r2SCAN+rVV10 gives a shorted capacitor of polar (Pca21) Hf0.5Zr0.5O2 (001) between Mo(110) electrodes (8 cation planes thick, ordered alloy, bcc Mo strained to fit the film, abrupt single-domain model, polarization counted from cubic fluorite, with 1/2 O added for each outermost cation at its top interface, polarized away from the top interface, at the interface that the polarization points toward) (remark: not checked against measurements; the film reconstructed here) an areal density of contacts from the film's O to the electrode's Mo of 11.4 per nm², a shortest length of contacts from the film's O to the electrode's Mo of 2.11 Å, a mean length of contacts from the film's O to the electrode's Mo of 2.18 Å, an areal density of contacts from the film's Hf to the electrode's Mo of 13.9 per nm², a shortest length of contacts from the film's Hf to the electrode's Mo of 2.78 Å and a mean length of contacts from the film's Hf to the electrode's Mo of 3.27 Å.